Simulation summary

Be2Zn3Se2Te3 in R3m, #160 by DFT-PBEsol -> direction-averaged hole mass m_h (harmonic mean) 0.272 m_0
ScIn2Ga2N5 in Imm2, #44 by DFT-PBEsol -> direction-averaged hole mass m_h (harmonic mean) 0.586 m_0, modulus of rigidity (Hill average) 60.83 GPa, isotropic Young's modulus in the Voigt–Reuss–Hill (VRH) scheme 161.3 GPa, ν_VRH 0.326, polycrystalline longitudinal elastic wave velocity v_l 6.294 km s⁻¹